First-principles data

monoclinic hafnia, Ni(Hf), charge -1, spin 1/2, about C1 symmetry, nucleus: Hf with 7 O at 2.04 to 2.25 Å, 3.78 Å from the atom with the most spin by HSE06 hybrid DFT (remark: hardly checked against measurements for such a metal; the ground state is unsure; the isotropic part lacks core polarization) → isotropic component of the ¹⁷⁷Hf hyperfine tensor -4.82 MHz, ¹⁷⁷Hf anisotropic hyperfine parameter b (A∥ = a + 2b) -1.04 MHz